compound & space group & system & functional & result \\
\hline
CuAu-type PtNi & - & under an applied pressure of 8 GPa & PBEsol & density of states N(E) averaged over approximately E$_F$ ± 0.2 eV 1.833 states/eV per atom \\
HfVSiGe & Pmm2 & under biaxial strain of +1.2% in the (001) plane & r²SCAN & density of states N(E) averaged over approximately E$_F$ ± 0.2 eV 0.513 states/eV per atom \\
cupric oxide & P4$_2$/mmc & - & PBE & density of states N(E) averaged over approximately E$_F$ ± 0.2 eV 0.565 states/eV per atom; mean carrier speed at the Fermi energy 2.908 10⁵ m/s \\
Cd$_3$In & Immm & +1.6% uniaxial deformation along [100] & PBE+D3(BJ) & density of states N(E) averaged over approximately E$_F$ ± 0.2 eV 0.356 states/eV per atom; σ (uniaxial, tension positive) 0.739 GPa \\